TiN(111) with a complete O monolayer at the would-be N positions and 1/3 ML of H bound to O, surface Ti atom (bonded to 3 O, and to O and C of the adsorbate; 0.7 Å above the adsorbate-free surface's top heavy atom) beside intact adsorbed benzaldehyde, adsorbate coverage of 1.08 per nm²
functional: r2SCAN ΔSCF on r2SCAN+rVV10 geometries
remark: its lab check passed, but had no case like this; an idealized termination; its calibration, in a metal, may not carry over; a bond of the surface opens
BE(Ti 2p3/2) relative to the Fermi edge with single-line experimental calibration: 455.42 eV